| crystal | space group | theory | remark | result |
|---|---|---|---|---|
| yttrium pentaphosphide | P2₁/m | r2SCAN + spin-orbit coupling | The undoped crystal's own electrons and holes change the coefficient by 10 μV/K or more up to 10¹⁹ per cm³ at 600 K and up to 10²⁰ at 900 K, and the second set's often at heavier doping and lower temperature too. Those values, of which some even have their sign reversed, hang on the gap, and on giving electrons and holes the same relaxation time. r2SCAN usually makes a gap too narrow. HSE06 gives these bands a gap of 0.70 eV | undoped conductivity σ divided by scattering time τ at room temperature 0.0024 ×10¹⁸ per Ω m s; undoped conductivity σ divided by scattering time τ at 600 K 0.16 ×10¹⁸ per Ω m s; undoped conductivity σ divided by scattering time τ at 900 K 0.86 ×10¹⁸ per Ω m s |
| NaCuSe | P4/nmm | r2SCAN + spin-orbit coupling | The undoped crystal's own electrons and holes change the coefficient by 10 μV/K or more up to 10¹⁸ per cm³ at 600 K and up to 10¹⁹ at 900 K, and the second set's often at heavier doping and lower temperature too. Those values, of which some even have their sign reversed, hang on the gap, and on giving electrons and holes the same relaxation time. r2SCAN usually makes a gap too narrow. HSE06 gives these bands a gap of 1.16 eV | undoped conductivity σ divided by scattering time τ at room temperature 5.4e-05 ×10¹⁸ per Ω m s; undoped conductivity σ divided by scattering time τ at 600 K 0.030 ×10¹⁸ per Ω m s; undoped conductivity σ divided by scattering time τ at 900 K 0.32 ×10¹⁸ per Ω m s |
| YWN3 | Ama2 | r2SCAN + spin-orbit coupling | - | undoped conductivity σ divided by scattering time τ at 900 K 0.00025 ×10¹⁸ per Ω m s |
| ordered In₀.₅Ga₀.₅N | Pmc2₁ | r2SCAN + spin-orbit coupling | The undoped crystal's own electrons and holes change the coefficient by 10 μV/K or more up to 10¹⁸ per cm³ at 900 K, and the second set's often at heavier doping and lower temperature too. Those values hang on the gap, and on giving electrons and holes the same relaxation time. r2SCAN usually makes a gap too narrow. HSE06 gives these bands a gap of 1.60 eV | relaxation-time-normalized electrical conductivity of the undoped crystal parallel to the a axis at 600 K 0.0014 ×10¹⁸ per Ω m s; relaxation-time-normalized electrical conductivity of the undoped crystal parallel to the a axis at 900 K 0.039 ×10¹⁸ per Ω m s; σbb/τ at zero doping and T = 600 K 0.0012 ×10¹⁸ per Ω m s; σbb/τ at zero doping and T = 900 K 0.035 ×10¹⁸ per Ω m s; conductivity-to-relaxation-time ratio (undoped, c direction, 600 K) 0.0012 ×10¹⁸ per Ω m s; conductivity-to-relaxation-time ratio (undoped, c direction, 900 K) 0.037 ×10¹⁸ per Ω m s |